[PET-OMat-S (machine-learned potential)] CoFe2Mn (space group P-6m2): elastic constant C44 = 111.0 GPa
[PBE+D3] InGaS2, sheet, two layers, parallel, S over Ga (remark: doubtful): ionization potential (IP) = 5.70 eV
[PBE+D3(BJ)] STeW, 2D sheet: unit-cell parameter a = 3.324 Å, mean nearest-neighbour distance = 2.524 Å, thickness excluding van der Waals radii = 3.407 Å
[DFT (PBE)] ordered Mg2Zn0.5Cd0.5As2 (space group P-4m2), 2 + 2 superlattice: formation energy = -0.38 eV per atom
[DFT (PBE)] AlCdGaS4 (space group I-4), 1 + 1 superlattice: conduction-band effective mass = 0.23 mₑ
[DFT-LDA] MoNbSSeTe2 (space group P3m1), 2 + 2 superlattice: density of electronic states g(E) within roughly 0.4 eV on either side of the Fermi level = 0.458 states/eV per atom, largest atomic spin magnetic moment = 0.000 μ_B
[DFT (PBE)] AsCoNiP (space group P-3m1), 4 + 4 superlattice: formation energy = -0.34 eV per atom
[HSE06 hybrid DFT] MnSSe (space group P2/m): largest atomic spin magnetic moment = 3.547 μ_B
[PBE+D3(BJ)] SSeW, 2D sheet, two layers, parallel, Se over a hollow (remark: doubtful): conduction band minimum below the vacuum level = 4.57 eV
[PBEsol+D3(BJ)] Tl2O, sheet: formation energy = -0.41 eV per atom
[HSE06 hybrid DFT] ordered Cs0.5Rb0.5AuTe (space group P2/m), 2 + 2 superlattice: calculated E_gap = 1.71 eV
[DFT (PBE)] La4SbBi3 (space group Pm-3m): formation energy = -1.12 eV per atom
[DFT-LDA] GaTe, 2D sheet, two layers, parallel, Te over Te: ionization potential (IP) = 5.26 eV
[r²SCAN+D3(BJ)] MoNbSe4 (space group Cm): ρ_calc = 6.657 g/cm3, mean nearest-neighbour distance = 2.545 Å, unit-cell parameter a = 12.81 Å, lattice parameter b = 3.388 Å, c = 5.873 Å, conventional unit-cell parameter β = 98.87 degrees
[DFT (PBE)] Cd4SSeTe2 (space group Pm): formation energy = -0.52 eV per atom
[DFT-LDA] CuGaO2 (space group P3m1) (remark: doubtful): density of electronic states g(E) within roughly 0.4 eV on either side of the Fermi level = 0.339 states/eV per atom
[SCAN] AsBaP (space group P6/mmm), 1 + 1 superlattice: density of electronic states g(E) within roughly 0.4 eV on either side of the Fermi level = 0.412 states/eV per atom
[PBE+D3(BJ)] NbSSe, 2D sheet: unit-cell parameter a = 3.371 Å, mean nearest-neighbour distance = 2.510 Å, thickness excluding van der Waals radii = 3.243 Å
[DFT (PBEsol)] Cs2WBr3Cl3 (space group R3m), 1 + 1 superlattice (remark: doubtful): density of electronic states g(E) within roughly 0.4 eV on either side of the Fermi level = 0.780 states/eV per atom
[DFT (PBEsol)] Ag2Cu2NiPdSn2 (space group Pm), 1 + 1 superlattice: density of electronic states g(E) within roughly 0.4 eV on either side of the Fermi level = 0.394 states/eV per atom
[BLYP] ordered Hf0.5Zr1.5CN (space group Cmmm), 1 + 1 superlattice: calculated E_gap = 0.00 eV
[DFT (PBEsol)] ordered PdSi0.5Ge0.5 (space group P2_1/c), 2 + 2 superlattice: Ge–neighbour distance averaged over the 8 closest atoms = 2.653 Å, Si–neighbour distance averaged over the 8 closest atoms = 2.575 Å
[SevenNet-0 (machine-learned potential)] Fe2CoPt3NiRh (space group Pm), 2 + 2 superlattice: cell volume per atom = 13.4 Å3/atom
[DFT (PBE)] FeNiSeTe (space group P3m1), 3 + 3 superlattice: ρ_calc = 7.686 g/cm3, mean nearest-neighbour distance = 2.539 Å, unit-cell parameter a = 3.930 Å, c = 15.56 Å, Fe–neighbour distance averaged over the 8 closest atoms = 2.603 Å, Ni–neighbour distance averaged over the 8 closest atoms = 2.615 Å
[DFT (PBE)] AgO3Ta (space group R-3c) (remark: doubtful: it includes the strain energy of another functional's geometry): formation energy = -1.97 eV per atom
[r2SCAN meta-GGA] ordered ZnTe0.25Se0.25S0.5 (space group Pm), 2 + 2 superlattice: direction-averaged hole mass m_h (harmonic mean) = 0.385 mₑ
[r2SCAN meta-GGA] ordered In0.5Al0.5Sb0.5As0.5 (space group P3m1), 1 + 1 superlattice: ρ_calc = 4.887 g/cm3, mean nearest-neighbour distance = 2.619 Å, unit-cell parameter a = 4.304 Å, c = 7.170 Å, As–neighbour distance averaged over the 4 closest atoms = 2.596 Å, Sb–neighbour distance averaged over the 4 closest atoms = 2.725 Å
[DFT-LDA] bcc Fe (space group Im-3m): density of electronic states g(E) within roughly 0.4 eV on either side of the Fermi level = 0.952 states/eV per atom, degree of spin polarisation around E_F = 34.18 %, largest atomic spin magnetic moment = 2.125 μ_B [experiment: ordered moment = 2.18 μB (for Fe, spin moment, 3d plus 4s, neutron diffraction)]
[DFT (PBEsol)] ordered ZrSi0.5Ge0.5O4 (space group I-4) (remark: doubtful): direction-averaged hole mass m_h (harmonic mean) = 1.480 mₑ
[MACE-MPA-0 (machine-learned potential)] ordered Cd0.5Zn0.5O (space group P-4m2): formation energy = -1.33 eV per atom
[MACE-MPA-0 (machine-learned potential)] ordered Al0.5In0.5GaNAs (space group Pmm2), 2 + 2 superlattice (remark: doubtful: it relaxed to a cell whose proportions differ from the given one's by over 8%): formation energy = -0.23 eV per atom
[rev-vdW-DF2] Br2Co, 2D sheet, two layers, turned 180°, Br over a deeper Br (remark: doubtful: the run may have ended in a false, metastable or unconverged electronic or spin state): conduction band minimum below the vacuum level = 5.98 eV